Computed values

## ZnRb$_2$Te$_3$ in #12
r2SCAN+rVV10 results
lowest optical phonon frequency ω$_{opt}$(Γ): 21 1/cm
highest Γ-point phonon frequency including LO–TO splitting: 201 1/cm

## Al$_3$MoB$_8$ in #166
DFT-r2SCAN results
TD-DFT optical penetration depth δ$_p$ at λ = 30.4 nm: 28.9 nm
TD-DFT optical penetration depth δ$_p$ at λ = 58.4 nm: 11.6 nm
reflectance at a wavelength of 30.4 nm from time-dependent density functional theory: 0.70 %
reflectance at a wavelength of 58.4 nm from time-dependent density functional theory: 32.8 %